Calculated properties

| Crystal | Symmetry | Functional | Inverse range of the screening [Å⁻¹] |
|---|---|---|---|
| ordered In₀.₂₅Al₀.₇₅N | #31 | a fit to the RPA's screening (on r2SCAN's bands) | 1.37 |
| NaAlGeTe₄ | #82 | a fit to the RPA's screening (on r2SCAN's bands) | 1.10 |
| RaAg2SiSe4 | I222 | a fit to the RPA's screening (on r2SCAN's bands) | 1.23 |
| ScSbSe3 | R3m | a fit to the RPA's screening (on r2SCAN's bands) | 1.22 |
| Li₄Sr₃CaGa₃AlN₈ | #2 | a fit to the RPA's screening (on r2SCAN's bands) | 1.33 |
| GaGeS₂ | #164 | a fit to the RPA's screening (on r2SCAN's bands) | 1.22 |
| Be₃ZnPo₄ | #156 | a fit to the RPA's screening (on r2SCAN's bands) | 1.17 |
| K₁₂Cd₆Te₁₁ | #8 | a fit to the RPA's screening (on r2SCAN's bands) | 1.09 |